Computed values

With r2SCAN meta-GGA, we obtain for Mo solute at the fcc Cu Σ3 (111)[1-10] STGB (coherent twin) (substitutional at Cu site, 6.02 solute atoms/nm²) (remark: the solute's site lies off the boundary plane) a d_min(Mo-Cu) of 2.53 Å, a Bader charge qB of the Mo impurity of 0.56 e and an expansion normal to the boundary relative to the clean boundary of 0.20 Å.